- TiCuAl [I4mm], neutral Ti monovacancy, 27-atom cell, from the pure elements: GGA-PBEsol ΔE$_f$ 2.5 eV
- SrScPt$_2$In [I-4m2], neutral C interstitial, 25-atom cell, from the pure elements: GGA-PBEsol ΔE$_f$ 1.8 eV
- Sc$_5$Si$_2$Bi [Fmmm], neutral Sc on the Bi site, 32-atom cell, from the pure elements: HSE06 (remark: doubtful: it includes the strain energy of another functional's geometry) ΔE$_f$ 3.3 eV
- MoIrSi [Pnma], neutral Mo-on-Ir antisite, 24-atom cell, from the pure elements: revTPSS (remark: doubtful: it includes the strain energy of another functional's geometry) ΔE$_f$ 1.5 eV
- TiCoSi [P4/nmm], neutral Co on the Ti site, 24-atom cell, from the pure elements: GGA-PBEsol ΔE$_f$ 1.9 eV
- Hf$_8$CN$_7$ [P2/m], neutral N monovacancy (site 1 of 5), 32-atom cell, from the pure elements: r²SCAN (remark: doubtful) ΔE$_f$ 3.5 eV
- SrIrZnO5 [C2/c], neutral O vacancy (site 1 of 3), 32-atom cell, from the pure elements: r²SCAN (remark: doubtful) ΔE$_f$ 2.7 eV
- Fe$_5$Al$_4$Si [P4/mmm], neutral Si on the Al site (8-fold site), 40-atom cell, from the pure elements: GGA-PBEsol (remark: doubtful) ΔE$_f$ -0.9 eV
- Fe2CoAl4 [I4/mmm], neutral Al interstitial, 28-atom cell, from the pure elements: HSE06 (remark: doubtful: it includes the strain energy of another functional's geometry) ΔE$_f$ -1.4 eV
- NaAgIn$_2$Te$_4$ [I-4], neutral Ag on the In site (site 2 of 2), 32-atom cell, from the pure elements: SevenNet-l3i5 (machine-learned potential) ΔE$_f$ 1.1 eV
- Rb$_4$AuICl$_2$ [P2/m], neutral Au monovacancy, 32-atom cell, from the pure elements: GGA-PBEsol ΔE$_f$ 0.4 eV
- SrAg2S2 [I41/amd], neutral Sr vacancy, 30-atom cell, from the pure elements: PBEsol+D3 (remark: doubtful: it includes the strain energy of another functional's geometry) ΔE$_f$ 7.7 eV
- Ga$_7$AsSb$_6$ [Imm2], neutral As on the Sb site (site 2 of 3), 28-atom cell, from the pure elements: SCAN+rVV10 (remark: doubtful: it includes the strain energy of another functional's geometry) ΔE$_f$ -0.2 eV
- Ta$_3$W$_3$Mo [Cm], neutral Ta monovacancy (site 1 of 3), 28-atom cell, from the pure elements: r²SCAN ΔE$_f$ 3.8 eV
- PdAu$_2$In [P4/mmm], neutral In monovacancy, 32-atom cell, from the pure elements: r2SCAN+SOC ΔE$_f$ 1.1 eV
- CuCd$_2$GaS$_4$ [Cm], neutral Cu on the Ga site, 32-atom cell, from the pure elements: r²SCAN ΔE$_f$ 1.6 eV
- Co5Ag3 [P2/m], neutral Co vacancy (site 2 of 3), 32-atom cell, Ag-rich: GGA-PBEsol ΔE$_f$ 2.1 eV
- HfTi2C3 [I4/mmm], neutral C vacancy (next to 4 Hf and 2 Ti), 30-atom cell, from the pure elements: GGA-PBEsol ΔE$_f$ 0.8 eV
- Ti6CuAl5 [Cmmm], neutral Ti vacancy (next to 6 Al, 2 Cu and 4 Ti), 36-atom cell, from the pure elements: LDA (remark: doubtful: it includes the strain energy of another functional's geometry) ΔE$_f$ 2.3 eV
- HgZn$_5$S$_4$Se$_2$ [P1], neutral Hg on the S site (site 1 of 4), 24-atom cell, from the pure elements: HSE06 (remark: doubtful: it includes the strain energy of another functional's geometry) ΔE$_f$ 4.8 eV
- TaNb$_2$Mo$_3$ [Pmma], neutral Ta on the Mo site (site 2 of 3), 24-atom cell, from the pure elements: GGA-PBEsol ΔE$_f$ 0.0 eV
- pseudo-hollandite TlCr$_5$S$_8$, neutral Cr monovacancy (site 2 of 3), 28-atom cell, from the pure elements: LDA (remark: not the ground state; doubtful: it includes the strain energy of another functional's geometry) ΔE$_f$ 2.5 eV
- Ti$_5$TaAl$_6$ [Cmmm], neutral Al on the Ti site (next to 8 Al, 1 Ta and 3 Ti), 36-atom cell, from the pure elements: r2SCAN+SOC ΔE$_f$ 0.3 eV
- Ir$_3$Co$_5$ [I4/mmm], neutral Co monovacancy (next to 6 Co and 6 Ir), 32-atom cell, Ir-rich: GGA-PBEsol ΔE$_f$ 2.2 eV